DFT results

Calculations on Co substituting for Ir at the Σ5 (310)[001] symmetric tilt grain boundary in IrAl with the CsCl structure (one solute per 0.85 nm² of GB, occupying the most loosely packed Ir site) with DFT-r2SCAN (remark: not checked against measurements) yield a bulk-to-segregation-site energy difference for the solute, substitutional in bulk IrAl as reference (negative = exothermic segregation) of 0.80 eV.
With DFT-PBEsol, we obtain for S substituting for Al at the metastable form of the coincidence interface of IrAl(110) with O-terminated α-quartz SiO2(0001) (Γ = 1/1.27 atoms/nm², 10:6 interface supercell, twisted by 0°, SiO2 lattice strained 1.4% and -0.6%) (remark: not checked against measurements; an idealized interface, with no sites tried inside the SiO2; the partner has distorted; the clean interface may be only metastable; the solute relaxes over 1 Å off that site) an energy change on moving the solute from a substitutional site in bulk IrAl to the most stable segregation site of -2.74 eV.